| formula | system | method | remark | result |
|---|---|---|---|---|
| clean Mo(110) surface | reaction MoO2Cl2 → MoOCl2* + O* at a full inhibitor layer of butylphosphonic acid (bound by BuPO3H2 → PC4H10O3* + ½ H2; 5.9 per nm²), supercell area 1.54 nm², p_gas = 10 Pa | transition-state theory on r2SCAN+rVV10 | not checked against measurements; a structure isn't fully relaxed; from a constrained structure, not a true saddle; its electronic state is in doubt; the adsorbed precursor is ionized, so this holds only at about one per cell; the inhibitors move aside, over an unknown barrier; with estimated vibrations | log10 of the forward prefactor in s⁻¹ at 400 °C, with the adsorbed state as the initial state 11.5; lg(k/s⁻¹) for the reaction starting from the adsorbed state, 400 °C -27.2 |
| methylated amorphous SiO2 (a model of SiOCH), with 2.8 Si-CH3 and 1.4 OH per nm² | reaction [CHO2]* + Ru(EtCp)2 → EtCp* + [CHO2]Ru(EtCp) (Ru(EtCp)2 = bis(ethylcyclopentadienyl)ruthenium) at a full inhibitor layer of HCOOH (bound by HCOOH + OH* → CHO2* + H2O; 1.4 per nm²), less one molecule per cell,, 1.45 nm² cell, gas at 10 Pa | transition-state theory on r2SCAN+rVV10 | not checked against measurements; from a constrained structure, not a true saddle; one patch of a glass that a learned potential made; the slab may have a lower form; with estimated vibrations | log10 of the forward prefactor in s⁻¹ at 250 °C, with the adsorbed state as the initial state 13.2; lg(k/s⁻¹) for the reaction starting from the adsorbed state, 250 °C -20.2 |
| amorphous HfO2 with 6.7 OH per nm² | reaction Hf(NMe2)4 → HfC8H24N4(H)* (in which the surface's O-H bond parts, with what it took from the surface in brackets; Hf(NMe2)4 = tetrakis(dimethylamido)hafnium) at a full inhibitor layer of trimethoxy(propyl)silane (bound by Si(nPr)(OMe)3 + H* → SiC5H13O2* + CH4O; 2.5 per nm²), less one molecule per cell,, 1.19 nm² cell, gas at 10 Pa | transition-state theory on r2SCAN+rVV10 | not checked against measurements; one patch of a glass that a learned potential made; with estimated vibrations | log10 of the forward prefactor in s⁻¹ at 250 °C, with the adsorbed state as the initial state 9.9; lg(k/s⁻¹) for the reaction starting from the adsorbed state, 250 °C 6.1 |
| NH2/NH-terminated amorphous Si3N4 (4.3 NH2/nm², 4.3 NH/nm²) | reaction [CH3O3S]* + HfCp(NMe2)3 → NMe2* + [CH3O3S]Hf(C5H5)(NMe2)2 (HfCp(NMe2)3 = (cyclopentadienyl)tris(dimethylamido)hafnium) at a full inhibitor layer of methanesulfonic acid (bound by MeSO3H + NH2* → CH3SO3* + NH3; 3.4 per nm²), supercell area 1.16 nm², p_gas = 10 Pa | transition-state theory on r2SCAN+rVV10 | not checked against measurements; from a constrained structure, not a true saddle; its edge-sharing tetrahedra may be unusually reactive; one patch of a glass that a learned potential made; the slab has a lower form; with estimated vibrations | log10 of the forward prefactor in s⁻¹ at 250 °C, with the adsorbed state as the initial state 11.0; lg(k/s⁻¹) for the reaction starting from the adsorbed state, 250 °C -27.9 |
| clean Ru(0001) surface | reaction Hf(NEtMe)4 → Hf(NEtMe)3* + NEtMe* (Hf(NEtMe)4 = tetrakis(ethylmethylamido)hafnium) at a full inhibitor layer of trimethoxy(propyl)silane (bound by Si(nPr)(OMe)3 → SiC6H15O3* + ½ H2; 1.9 per nm²), supercell area 1.57 nm², p_gas = 10 Pa | transition-state theory on r2SCAN+rVV10 | not checked against measurements; the inhibitors move aside, over an unknown barrier; with estimated vibrations | log10 of the forward prefactor in s⁻¹ at 250 °C, with the adsorbed state as the initial state 9.7; lg(k/s⁻¹) for the reaction starting from the adsorbed state, 250 °C -12.9 |
| bare TiN(100) | reaction [CH3O]* + Ru(EtCp)(dmpd) → dmpd* + [CH3O]Ru(EtCp) (Ru(EtCp)(dmpd) = (2,4-dimethylpentadienyl)(ethylcyclopentadienyl)ruthenium) at a full inhibitor layer of trimethoxy(propyl)silane (bound by Si(nPr)(OMe)3 → SiC5H13O2* + CH3O*; 1.7 per nm²), 1.78 nm² cell, gas at 10 Pa | transition-state theory on r2SCAN+rVV10 | not checked against measurements; from a constrained structure, not a true saddle; its electronic state is in doubt; with estimated vibrations | log10 of the forward prefactor in s⁻¹ at 250 °C, with the adsorbed state as the initial state 13.6; lg(k/s⁻¹) for the reaction starting from the adsorbed state, 250 °C -34.8 |
| bare W(110) | reaction Ta(NtBu)(NMe2)3 → Ta(NtBu)(NMe2)2* + NMe2* (Ta(NtBu)(NMe2)3 = (tert-butylimido)tris(dimethylamido)tantalum) at a full inhibitor layer of aniline (bound by aniline → C6H6N* + ½ H2; 2.0 per nm²), 1.48 nm² cell, gas at 10 Pa | transition-state theory on r2SCAN+rVV10 | not checked against measurements; with estimated vibrations | log10 of the forward prefactor in s⁻¹ at 250 °C, with the adsorbed state as the initial state 9.1; lg(k/s⁻¹) for the reaction starting from the adsorbed state, 250 °C 4.7 |
| amorphous Al2O3 with 7.2 OH per nm² | reaction MoCl5 → MoCl4* + Cl* at a full inhibitor layer of acetic acid (bound by AcOH + OH* → C2H3O2* + H2O; 5.4 per nm²), less one molecule per cell,, 1.11 nm² cell, gas at 10 Pa | transition-state theory on r2SCAN+rVV10 | not checked against measurements; a structure isn't fully relaxed; from a constrained structure, not a true saddle; one patch of a glass that a learned potential made; the reference layer relaxed to a lower form; the slab has a lower form; with estimated vibrations | log10 of the forward prefactor in s⁻¹ at 400 °C, with the adsorbed state as the initial state 13.2; lg(k/s⁻¹) for the reaction starting from the adsorbed state, 400 °C -7.5 |